First-principles data

[PW91] trigonal ZrV₂CN₂(112̄0) [P3m1, #156], 9.1 Å thick film (remark: doubtful: it includes the strain energy of another functional's geometry): E_surf = 2.1 J/m²
[DFT-LDA] spinel CdGa₂O₄ [Fd3̄m, #227], Va_Cd×, 28-atom supercell, elemental reference states (remark: doubtful: it includes the strain energy of another functional's geometry): E_f = 6.1 eV